Calculated properties

1. α-cristobalite SiO$_{2}$(101) with a single-silanol density of 4.9 nm⁻², band of the O-H stretch of OH bonded to Hf (the 3rd highest in wavenumber of 3 such; one mode per cell) at the reacting site before the step Hf-O-H* + SiH(NMe2)3 → Hf-O-SiH(NMe2)2* + HNMe2 (earlier: HfCl4 binds at O-H and loses Cl as HCl, then H2O replaces the grafted group's Cl with OH, releasing HCl (three times)), slab model with a cell area of 1.6 nm²: rev-vdW-DF2 (remark: not checked against measurements) IR band intensity per simulation cell (electric field along the surface normal) 18 km/mol